Q: What does GFN1-xTB (tight binding) give for PbSi7 (lead silicide) in R3m, no. 160?
A: The V/N is 24.1 Å^3/atom.